DFT results

Q: What does r²SCAN energies of spin-polarised determinants give for VV⁰ (side Ge, back Sn) in 3C-SiC at strain ε = (+2, +2, +1)%?
A: The singlet–triplet gap (ES − ET) is 0.15 eV.

Q: What does r²SCAN energies of spin-polarised determinants give for diamond NV⁻ (cap-site Ge)?
A: The singlet–triplet gap (ES − ET) is 0.15 eV.

Q: What does r²SCAN with broken-symmetry determinants give for the NV⁻ centre (cap: 3 × Ge) in (−2, −2, +1.5)%-strained 3C-SiC?
A: The singlet–triplet gap (ES − ET) is 0.20 eV.